Simulation summary

When GaAlP2 [Pna21, no. 33] (face: (1 0 0)) is calculated with a search for surface states (r2SCAN), the computed surface band gap is 1.80 eV.